Calculated properties

Task: estimate the LDA result for Fe5SnAl4 [P4/mmm].
Answer: D(E) averaged from about 0.2 eV below to about 0.2 eV above EF 1.047 states/eV per atom, spin polarisation in the vicinity of the Fermi level -52.77 % and largest local magnetic moment (spin contribution) 0.710 μ_B

Q: What does LDA give for CSi4 [I-4m2]?
A: The D(E) averaged from about 0.2 eV below to about 0.2 eV above EF is 0.094 states/eV per atom.

Task: estimate the GGA-PBEsol result for V3N [P-6m2].
Answer: D(E) averaged from about 0.2 eV below to about 0.2 eV above EF 1.074 states/eV per atom and Fermi-surface average of vF 2.303 10⁵ m/s

Q: What does HSE give for Sc3ZrAu2 [P4/mmm]?
A: The D(E) averaged from about 0.2 eV below to about 0.2 eV above EF is 0.667 states/eV per atom.

Q: What does LDA give for IrPt5Cu4 [P4/mmm]?
A: The D(E) averaged from about 0.2 eV below to about 0.2 eV above EF is 1.067 states/eV per atom.

Task: estimate the revTPSS result for Pt5ZnP [P4/mmm] (at 5 GPa).
Answer: D(E) averaged from about 0.2 eV below to about 0.2 eV above EF 0.434 states/eV per atom

Q: What does r²SCAN give for CoNi3Ge2 [P4mm] (using the PtNi3Ge2 cell parameters) (remark: doubtful: the cells may be in different spin or electronic states, so their differences needn't come from the stated change)?
A: The D(E) averaged from about 0.2 eV below to about 0.2 eV above EF is 0.267 states/eV per atom.

Task: estimate the r²SCAN result for RuMo4Ni [P3m1].
Answer: D(E) averaged from about 0.2 eV below to about 0.2 eV above EF 0.869 states/eV per atom

Task: estimate the LDA result for Ag9Au [Pmmm] (remark: doubtful: the k-mesh, or the interpolation on it, may be too coarse).
Answer: D(E) averaged from about 0.2 eV below to about 0.2 eV above EF 0.267 states/eV per atom

Q: What does r²SCAN give for Ta5VCr2 [I4/mmm] (+4.5% biaxial strain in the (110) plane, other dimensions held) (remark: doubtful: the average over energy may be far from the value at the Fermi level itself, and can even change the other way)?
A: The D(E) averaged from about 0.2 eV below to about 0.2 eV above EF is 1.331 states/eV per atom.

Q: What does GGA-PBEsol give for FeRhPdMn [I-4m2] (at 3 gigapascals)?
A: The D(E) averaged from about 0.2 eV below to about 0.2 eV above EF is 0.758 states/eV per atom, the Fermi-surface average of vF is 3.054 10⁵ m/s, the spin polarisation in the vicinity of the Fermi level is 36.64 % and the largest local magnetic moment (spin contribution) is 3.237 μ_B.

Q: What does MN15-L give for CrB-type NbB (uniaxial strain ε = +2% along [100])?
A: The D(E) averaged from about 0.2 eV below to about 0.2 eV above EF is 0.233 states/eV per atom and the Fermi-surface average of vF is 5.999 10⁵ m/s.

Q: What does BEEF-vdW give for LuZn4 [I4/mmm]?
A: The D(E) averaged from about 0.2 eV below to about 0.2 eV above EF is 0.308 states/eV per atom.

Task: estimate the LDA result for CaPt2Au4 [I4/mmm] (uniaxial strain ε = -1.2% along [110]).
Answer: D(E) averaged from about 0.2 eV below to about 0.2 eV above EF 0.403 states/eV per atom

Task: estimate the GGA-PBEsol result for PdTl6 [P4/mmm].
Answer: D(E) averaged from about 0.2 eV below to about 0.2 eV above EF 0.539 states/eV per atom

Q: What does r2SCAN+SOC give for PdAuGa2 [P4/mmm]?
A: The D(E) averaged from about 0.2 eV below to about 0.2 eV above EF is 0.259 states/eV per atom.

Task: estimate the BLYP result for Mg2Pt2Si3 [C2/m].
Answer: D(E) averaged from about 0.2 eV below to about 0.2 eV above EF 0.286 states/eV per atom

Q: What does SCAN+rVV10 give for Pd3InSn3Bi [Pmm2] (at 4.5 gigapascals)?
A: The D(E) averaged from about 0.2 eV below to about 0.2 eV above EF is 0.364 states/eV per atom.

Q: What does GAM give for YMnPdGe2 [I-4m2] (on the lattice of YMnNiGe2)?
A: The D(E) averaged from about 0.2 eV below to about 0.2 eV above EF is 0.488 states/eV per atom, the spin polarisation in the vicinity of the Fermi level is -30.13 % and the largest local magnetic moment (spin contribution) is 3.669 μ_B.

Q: What does HSE give for Ti3Sn [Cmcm] (-3% biaxial strain in the (001) plane)?
A: The D(E) averaged from about 0.2 eV below to about 0.2 eV above EF is 0.607 states/eV per atom, the energy difference ΔE with respect to the unstrained lattice is 28.95 meV atom⁻¹ and the direction-averaged in-plane stress σip (positive for tension) is -9.329 GPa.

Q: What does GGA-PBEsol give for CaLa2RhO6 [R-3] (-1.5% biaxial strain parallel to (0001)) (remark: doubtful: the average over energy may be far from the value at the Fermi level itself, and can even change the other way)?
A: The D(E) averaged from about 0.2 eV below to about 0.2 eV above EF is 0.534 states/eV per atom.

Task: estimate the r²SCAN result for PtPd2Au [P4/mmm] (+3% biaxial strain in (001), no Poisson relaxation).
Answer: D(E) averaged from about 0.2 eV below to about 0.2 eV above EF 1.526 states/eV per atom, Fermi-surface average of vF 2.499 10⁵ m/s, energy difference ΔE with respect to the unstrained lattice 32.48 meV atom⁻¹ and direction-averaged in-plane stress σip (positive for tension) 10.11 GPa

Q: What does GGA-PBEsol give for TaNbMn [Imma]?
A: The D(E) averaged from about 0.2 eV below to about 0.2 eV above EF is 0.927 states/eV per atom, the spin polarisation in the vicinity of the Fermi level is 15.56 % and the largest local magnetic moment (spin contribution) is 0.806 μ_B.

Q: What does WC give for rock-salt NbC [Fm-3m] (+1.12% shear strain between [110] and [001]) (remark: doubtful: the differences between the cells may be largely numerical noise or rounding)?
A: The D(E) averaged from about 0.2 eV below to about 0.2 eV above EF is 0.361 states/eV per atom and the Fermi-surface average of vF is 8.114 10⁵ m/s.